{"compound": "Ti₂N", "space_group": "P4₂/mnm", "system": "fluorine interstitial migration", "method": "PBEsol on rescaled r²SCAN geometries", "remark": "not checked against measurements", "classical migration barrier in the [001] direction (no zero-point correction) [eV]": 0.14, "diffusion barrier along [001] with r2SCAN zero-point correction [eV]": 0.14}
{"compound": "RuO₂", "space_group": "P4₂/mnm", "system": "hydrogen interstitial migration", "method": "DFT (r2SCAN)", "remark": "not checked against measurements; run without spin, though r2SCAN would give the crystal moments", "classical migration barrier in the [001] direction (no zero-point correction) [eV]": 0.90, "E_m along [001] (with ZPE) [eV]": 0.75}
{"compound": "Ru", "space_group": "P63/mmc", "system": "F migration by the interstitial mechanism", "method": "PBEsol on rescaled r²SCAN geometries", "remark": "not checked against measurements; reaching this path from the most stable site may cost more", "classical migration barrier in the [001] direction (no zero-point correction) [eV]": 0.47, "diffusion barrier along [001] with r2SCAN zero-point correction [eV]": 0.46}
{"compound": "Pd₂Si", "space_group": "P6̄2m", "system": "fluorine interstitial migration", "method": "DFT (r2SCAN)", "remark": "not checked against measurements", "classical migration barrier in the [001] direction (no zero-point correction) [eV]": 1.36, "E_m along [001] (with ZPE) [eV]": 1.36}
{"compound": "CuAl₂", "space_group": "I4/mcm", "system": "bromine interstitial migration", "method": "r²SCAN+rVV10 on rescaled r²SCAN geometries", "remark": "not checked against measurements; the small cell strains the interstitial, raising its energy; the small cell strains the saddle, raising its energy; the whole cell distorts at a saddle, so it may depend much on the cell's size; one hop wasn't confirmed by a DFT saddle, so a barrier may be higher", "classical migration barrier in the [001] direction (no zero-point correction) [eV]": 1.29, "diffusion barrier along [001] with r2SCAN zero-point correction [eV]": 1.28}